RPBE predicts that the (001) Pd3As surface (I-4) (slab: large) has an adsorption energy of O by RPBE of 1.49 eV.
RPBE gives the (01-12) VTiO3 surface (R-3) an adsorption energy of O by RPBE of -0.81 eV, an adsorption energy of Cl by RPBE of -1.40 eV and an adsorption energy of O less that of Cl by RPBE of 0.59 eV.
RPBE predicts that the (100) CuPtCa2 surface (P2_1/m) has an adsorption energy of O by RPBE of -0.73 eV, an adsorption energy of CO by RPBE of -0.90 eV and an adsorption energy of O less that of CO by RPBE of 0.169 eV.
RPBE predicts that the (001) Ir3CoSr4O12 surface (P-1) has an adsorption energy of O by RPBE of 1.613 eV.
RPBE gives the (311) surface of CaMgNi4 (F-43m) (slab: large) an adsorption energy of O by RPBE of -1.14 eV.
RPBE predicts that the (10-14) TiCaAs2 surface (R-3m) (slab: large) has an adsorption energy of O by RPBE of -0.32 eV.
RPBE gives the (10-10) Ni2Co3Y surface (P6/mmm) an adsorption energy of O by RPBE of -1.96 eV.
RPBE predicts that the (0001) surface of ThFe5 (P6/mmm) (slab: large) has an adsorption energy of O by RPBE of -1.362 eV.
RPBE gives Ga2In3CuRh6 (Cmmm) an adsorption energy of O by RPBE of 0.866 eV, an adsorption energy of OOH by RPBE of 3.66 eV and an adsorption energy of O less that of OOH by RPBE of -2.80 eV.
RPBE predicts that the (010) SnRh3Mg2 surface (Cmmm) (slab: large) has an adsorption energy of O by RPBE of -0.02 eV, an adsorption energy of CO by RPBE of -2.04 eV and an adsorption energy of O less that of CO by RPBE of 2.024 eV.
RPBE predicts that the (10-11) AlB2-type HfB2 surface has an adsorption energy of O by RPBE of -2.17 eV.
RPBE predicts that the (001) Sn2Mn surface (I4/mcm) (slab: large) has an adsorption energy of O by RPBE of 0.146 eV.